Calculated properties

crystal & space group & case & theory & density of states within about 0.2 eV of the Fermi level [states/eV per atom] & energy relative to the unstrained cell [meV/atom] & uniaxial stress, positive in tension [GPa] \\
\hline
WP$_2$ & C2/m, #12 & +3% strain applied along the [010] axis & GGA-PBEsol & 0.316 & 11.03 & 7.875 \\
TiCoSi & P-62m & +0.75% uniaxial strain along [0001] & GGA-PBEsol & 0.699 & 0.305 & 1.655 \\